PBEsol run on ordered CdSe0.25S0.25Te0.5 (space group Pm, #6) finished: ΔH_mix relative to Cd2SeTe (P3m1) and Cd2STe (P3m1) = -0.197 meV atom⁻¹